DFT results

Q: What does ωB97X-D3(BJ) give for the gas-phase ligand exchange Cu(dmap)2 + SiH3N(CH3)2 → Cu(N(CH3)2)(dmap) + SiH3OCH(CH2N(CH3)2)(CH3) (dmap: 1-dimethylamino-2-propoxide)?
A: The Cu–O interatomic distance for the bond that reacts in the first reactant is 1.88 Å, the Mayer bond order of the first reactant's reacting copper–oxygen bond is 1.17, the Cu partial charge in the first reactant (Hirshfeld scheme) is 0.57 e, the separation between the Si and N atoms of the second reactant's reacting bond is 1.72 Å, the Si–N Mayer bond order in the second reactant (reacting bond) is 1.11 and the Hirshfeld (stockholder) charge of silicon in the second reactant is 0.34 e.